First-principles data

Q: What does DD-r²SCAN give for niobium at the hafnium position (Nb$_{Hf}$) in m-hafnium dioxide (total magnetization (μB): 0 for q = +1, 1 for q = 0) (remark: such values missed their lab check)?
A: The free-to-bound emission linewidth at 0 K (electron capture in charge state +1) is 0.59 eV.

Task: estimate the HISS result for arsenic at the nitrogen position (As$_{N}$) in beta-trisilicon tetranitride (P6$_3$/m) (at the N site with 3 Si neighbors (average distance 1.74 Å), spin moment 1 μB in the -1 charge state and 0 μB in the -2 charge state, with the -1 charge state in a metastable structure) (remark: one charge is never the lowest (negative U); such values missed their lab check).
Answer: free-to-bound emission linewidth at 0 K (electron capture in charge state -1) 0.59 eV and spectral width of the emission at T = 0 K (h⁺ capture, initial q = -2) 0.52 eV

Q: What does DFT-HSE06 give for nickel at the silicon position (Ni$_{Si}$) in 3C-carborundum (F$\bar{4}$3m) (total magnetization (μB): 2 for q = 0, 3 for q = -1) (remark: such values missed their lab check)?
A: The free-to-bound emission linewidth at 0 K (electron capture in charge state 0) is 0.35 eV and the spectral width of the emission at T = 0 K (h⁺ capture, initial q = -1) is 0.33 eV.

Q: What does HISS give for Co on Ga's site in wurtzite GaN (P63mc) (net spin 5 μB at charge +1 and 4 μB at charge 0) (remark: such values missed their lab check)?
A: The free-to-bound emission linewidth at 0 K (electron capture in charge state +1) is 0.40 eV.

Task: estimate the HISS result for a substitutional chromium atom (Cr$_{Si}$) in Si (elemental silicon) (total magnetization (μB): 2 for q = 0, 3 for q = -1) (remark: may be a broken-symmetry spin state; such values missed their lab check).
Answer: free-to-bound emission linewidth at 0 K (electron capture in charge state 0) 0.11 eV and spectral width of the emission at T = 0 K (h⁺ capture, initial q = -1) 0.12 eV